Calculated properties

Within DD-PBE0, interstitial H in amorphous In-La oxide (In:La = 5:1) (remark: a learned potential made the glass; not checked against measurements; a larger cell would probably lower r2SCAN's barrier at some sites) is found to have a site-to-site spread (SD) of the lowest single-jump barrier, metal-site H to OH, q = -1 of 0.40 eV.
Within DD-PBE0, H interstitial in amorphous In-Nb-O (In:Nb = 5:1) (remark: a learned potential made the glass; not checked against measurements; in r2SCAN it would probably ionise first at some sites) is found to have a SD over sites of the lowest one-hop barrier, H moving among the metal atoms, q = -1 of 0.37 eV.
Within HISS, an O vacancy holding one H in amorphous Al-Sn-Zn oxide (Al:Sn:Zn = 1:2:4) (remark: a learned potential made the glass; not checked against measurements) is found to have a site-to-site spread (SD) of the lowest single-jump barrier, metal-site H to OH, q = +1 of 0.41 eV and a SD over sites of the lowest one-hop barrier, H moving among the metal atoms, q = +1 of 0.69 eV.